* rhombohedral Na2HfI6 [R-3, #148]: r2SCAN+rVV10 electron effective mass m_n* (density of states) 5.9 m_0, effective density of states for electrons at T = 300 K 3.6e+20 cm^-3, energy distance from the lowest conduction band to the next 0.05 eV, effective mass (holes) 0.84 m_0, m_h* (DOS) 1.1 m_0, effective density of states in the valence band at 300 K 2.8e+19 cm^-3
* orthorhombic M-type LaFe12O19: HSE06 computed energy gap 0.48 eV